r2SCAN predicts that largely disordered CaRe in contact with hafnium oxide, with 7 interfacial O atoms per nm² (remark: a learned potential made the glass; this method failed its lab check) has an eWF of 3.511 eV.

r²SCAN+rVV10 predicts that 3C-Ag (100)/cubic lutetium monosulfide (100) has a work of separation of 1.43 J m-2, a shortest interatomic distance across the interface of 2.90 angstrom and a contact potential of 1.88 eV.